We ran TASK on an O-vacancy–F complex near the interface of SiO$_2$ on the basal polar faces of 4H-SiC (0.7 Å into the amorphous SiO2 from interface 2, the C face, (000-1), of 4H-SiC against SiO2) (remark: one site in one model; shallow levels aren't counted; its depth differs with its charge) and found that its q(E$_F$ = E$_{VBM}$), 4H-SiC is 0.00 e and its equilibrium defect charge with E$_F$ aligned to the bottom of the conduction band of 4H-SiC is -1 e.